Computed values

crystal, method, remark, electron barrier [eV], hole barrier [eV]
Sn on Ga2AsSb(110), r2SCAN with HSE06 band edges, this method failed a lab check: a barrier's change between two contacts on one III–V crystal; this method failed a lab check: a barrier's change between two nitrides or other such compounds on Si or Ge, 0.24, 0.18
"Lu5Si3 on top of Si(001), with interfacial Mo", r2SCAN with HSE06 band edges, this method failed its lab check, 0.21, 0.91